compound	space group	functional	K0 [GPa]
AgAuSnO2	C2/c	DFT (PBEsol)	65